reaction TaNCl* → TaN* + Cl* on N-terminated ε-TaN(10-11)
functional: r2SCAN+rVV10//rev-vdW-DF2
remark: this method puts whole depositions too far uphill
reaction energy at infinite separation of the adsorbed species: 0.17 eV

CH₃NC(CH₃)NCH* → CH₃NC(CH₃)NC* + H* on Co/Si-terminated CoSi(100)
functional: optB88-vdW//rev-vdW-DF2
remark: not checked against measurements
reaction energy at infinite separation of the adsorbed species: 0.56 eV

the reaction Ru(Me-amd)2* → Ru(Me-amd)* + Me-amd* on Ru/Si-terminated CsCl-type RuSi(110), Me-amd: N,N'-dimethylacetamidinate
functional: rev-vdW-DF2
remark: this method puts whole depositions too far uphill
reaction energy at infinite separation of the adsorbed species: 0.72 eV

the reaction CH3C(CH2)CH3* → CH3C(CH2)CH2* + H* on Si-terminated Mo3Si(110)
functional: r2SCAN+rVV10//rev-vdW-DF2
remark: not checked against measurements
reaction energy at infinite separation of the adsorbed species: -0.03 eV

the reaction W(C6H6)2* + O* → W(cyclo[CCHCHCHCHCH])(C6H6)* + OH* on W(110)
functional: RPBE//rev-vdW-DF2
remark: this method puts whole depositions too far uphill
reaction energy at infinite separation of the adsorbed species: -2.47 eV

Si(100)-(2×1), with one H on each dimer atom, reaction Si-H* + Si2H6 → Si-SiH3* + SiH4, 1.18 nm² cell
functional: HSE06-D3(BJ)//r2SCAN+rVV10
remark: not checked against measurements
reaction energy with the products still adsorbed, referenced to the separated reactants: -0.62 eV
ΔE_rxn (separated reactants → separated products): -0.39 eV
E_des of the gaseous product: 0.23 eV

breakdown of CHC already adsorbed on Al-terminated RuAl(100) into CH* and adsorbed C
functional: rev-vdW-DF2
remark: not checked against measurements
reaction energy at infinite separation of the adsorbed species: 0.90 eV

the reaction CHCCHCHCHO* + O* → CHCCHCHCO* + OH* on Mo(110)
functional: optB88-vdW//rev-vdW-DF2
remark: not checked against measurements
reaction energy at infinite separation of the adsorbed species: 0.49 eV

Al(CH₃)ClF* → Al(CH₃)Cl* + F* on Al/Rh-terminated RhAl(110)
functional: rev-vdW-DF2
remark: this method puts whole depositions too far uphill
reaction energy at infinite separation of the adsorbed species: 0.70 eV

reaction Al(hfac)* → Al* + hfac* on Ir(111), hfac: hexafluoroacetylacetonate
functional: r2SCAN+rVV10//rev-vdW-DF2
remark: this method puts whole depositions too far uphill
reaction energy at infinite separation of the adsorbed species: 1.29 eV

borophosphosilicate glass with three B and two P to 14 Si (modelled as Si28B6P4O75), reaction B-O + HF → B-F + H-O of one molecule with one B-O bond, at one 1.36 Å bond picked as typical, with the attacked B bonded to 3 O, and the leaving O to 1 B and 1 Si at an angle of 124° to the bond
functional: rev-vdW-DF2 on r2SCAN+rVV10 geometries
remark: the same calculation in r2SCAN+rVV10 missed its lab check on reaction energies; the glass is a bond-switching model; the attacked bond doesn't fully break
energy change on reaction, starting from the free gas and the gas-free glass (negative when favoured): -0.14 eV

the reaction CH2CHCHCCHCH* → CHCHCCHCH* + CH2* on Cu(111)
functional: optB88-vdW//rev-vdW-DF2
remark: not checked against measurements
reaction energy at infinite separation of the adsorbed species: 1.45 eV

dissociation of adsorbed CO₂ into adsorbed CO and O on O-precovered Ru(101̄5) (8.9 O atoms per nm²), A = 1.35 nm²
functional: rev-vdW-DF2
remark: not checked against measurements; the layer rearranges into a higher form than its reference, and a lower one may exist; the search may have missed a lower arrangement of the layer
reaction energy at infinite separation of the adsorbed species: 0.21 eV

β-phase Si₃N₄ (0001) surface functionalized with NH₂ at 6.0 groups/nm² and NH at 6.0 groups/nm², etch step (*N)2ZrF2 + HCl(g) → (*N)ZrClF2 + *NH (HCl breaking the Zr-N back bond; once the site has reacted with 1 HF; Zr in place of the reacting Si atom; the site also has a dative bond to *NH; the site also has a dative bond to *NH2), in-plane cell area of 1.50 nm²
functional: HSE06-D3(BJ)//r2SCAN+rVV10
remark: not checked against measurements; other bonds change too
net energy change from non-interacting reactants to product at the preferred site among those tested: -1.22 eV

the reaction CHCC* → CH* + C2* on Al-terminated θ-CuAl2(001)
functional: r2SCAN+rVV10//rev-vdW-DF2
remark: not checked against measurements; the surface itself rearranges
reaction energy at infinite separation of the adsorbed species: -0.08 eV

the reaction CH3CH(CH3)NH* → CH3CH(CH3)N* + H* on Al/Ni-terminated NiAl(110)
functional: rev-vdW-DF2
remark: not checked against measurements
reaction energy at infinite separation of the adsorbed species: -0.22 eV